First-principles data

LDA run on Ga9Ca2Sr (space group #166) finished: electronic density of states near the Fermi level (within about 0.4 eV) = 0.405 states/eV per atom
BEEF-vdW run on VTi2Hf2N5 (space group #166) (remark: doubtful: it includes the strain energy of another functional's geometry) finished: ΔHf = -1.5 eV/atom
LDA run on IrKCs2H6 (space group #225) (remark: doubtful: it includes the strain energy of another functional's geometry) finished: ΔHf = -0.5 eV/atom
PBEsol run on ZnAuLaAs2 (space group #156), (11-20) slab, 6.5 Å film finished: electron affinity (EA) = 3.5 eV
r2SCAN run on Al5NP3As (space group Imm2) (remark: doubtful) finished: orientationally averaged effective hole mass (harmonic average) = 0.421 m₀
optB88-vdW run on Al4Cu2Ti3 (space group #12) (remark: doubtful: it includes the strain energy of another functional's geometry) finished: ΔHf = -0.4 eV/atom
r2SCAN run on Rh5La2B4 (space group #69) finished: ΔHf = -0.8 eV/atom
PBEsol run on Ag4NiSc5 (space group #123) finished: ΔHf = -0.3 eV/atom